C₂₀H₁₂O₅W (P1̄)
functional: r²SCAN+rVV10
electrons per atom (filled shells, O 2p): 4.3
band centre from the valence band top (filled shells, O 2p): -6.60 eV

TlCsSe (P4/nmm)
functional: r²SCAN+rVV10
nearest neighbours (Tl–Se): 3.24 Å
nearest neighbours (Cs–Se): 3.60 Å

Fe(SO4)2 (C2/m)
functional: r²SCAN+U+rVV10
energy of formation: -1.3 eV per atom

Au₂Y₂Si₃ (Cmcm)
functional: r2SCAN
mean Bader basin volume (Y): 15.5 Å³
mean Bader basin volume (Au): 22.5 Å³
mean Bader basin volume (Si): 19.1 Å³